| crystal | symmetry | system | method | cell volume per atom [Å³ per atom] |
|---|---|---|---|---|
| Pt6FeCr | #123 | +0.8% biaxial strain parallel to (110) | PBEsol | 14.5 |